First-principles data

compound  system  functional  remark  ¹¹⁵In nuclear quadrupole coupling constant (C_Q) [MHz]  quadrupolar asymmetry
a-InGaZnO₄  In atom (bonded to 5 O; to 6 O without the defect; 2.49 Å from the defect) at an O vacancy holding two H (charge 0; as two H on metals; the missing O was bonded to 1 In, 1 Ga and 1 Zn; nearest metals Ga at 1.9 Å, Zn at 2.3 Å, In at 2.5 Å, Ga at 2.8 Å and Ga at 3.1 Å)  r²SCAN  such values missed their lab check, which had only other elements; a learned potential made the glass; includes a lasting rearrangement of the glass  253  0.42